DFT results

GW (G0W0 from HSE06) run on ZnNi4O8 (R-3m) finished: calculated band gap = 1.64 eV